Simulation summary

At the HSE06 hybrid DFT level, tetragonal ZrZnPb2 in P4/mmm (at 1.5 GPa) (remark: without LO-TO splitting) shows a highest optical phonon frequency at Γ of 164 1/cm.
According to SOGGA, hexagonal ZrGa2 in P6/mmm (+4.5% shear strain between [0001] and [11-20]) has a near-Fermi-level density of states (DOS, window half-width ≈ 0.2 eV) of 0.194 states/eV per atom, an energy difference ΔE with respect to the unstrained lattice of 10.22 meV/atom and a τ_shear of 4.235 GPa.
According to EAM (force field), β1-Cu3Al in Fm-3m (+1% biaxial strain in the (111) plane) (remark: without LO-TO splitting) has a highest optical phonon frequency at Γ of 270 1/cm.
At the HSE12s level, tetragonal PbLaO2Br in I4mm shows a computed VBM–CBM gap of 3.99 eV.
According to TASK, cubic KBaP in F-43m has a CBM effective mass of 1.40 m_0.
At the HSE06 hybrid DFT level, rhombohedral BeCd4S2Te3 in R3m shows a computed minimum direct band gap of 0.983 eV.
At the HSE06 hybrid DFT level, orthorhombic BaSeBr in Immm shows a computed minimum direct band gap of 2.818 eV.
According to r2SCAN meta-GGA, monoclinic La2AgAuO6 in Pm has a static dielectric constant κ of 14.2.
At the rVV10 level, tetragonal Ti4Nb4SeS3 in I4mm shows a K_0 of 73 GPa.
At the HSE06 hybrid DFT level, TlGaSSe in C2/m (+3% uniaxial strain along [100]) shows a computed minimum direct band gap of 1.334 eV.
At the MACE-MPA-0 (machine-learned potential) level, CaB2SiO6 in R-3 (+1% biaxial strain in the (11-20) plane) shows an energy difference ΔE with respect to the unstrained lattice of 1.719 meV/atom and a mean in-plane stress (negative in compression) of 2.797 GPa.
At the MACE-MPA-0 (machine-learned potential) level, tetragonal NiSn4 in I4/mmm (+2.4% biaxial strain in the (001) plane) (remark: without LO-TO splitting) shows a highest optical phonon frequency at Γ of 157 1/cm.